DFT results

formula & system & theory & maximum first-shell bond length around oxygen [Å] & relative change in the (001) interplanar spacing [%] \\
\hline
oxyvanite (V₃O₅) & -3% biaxial strain in the (001) plane & PBEsol & 2.070 & 2.845 \\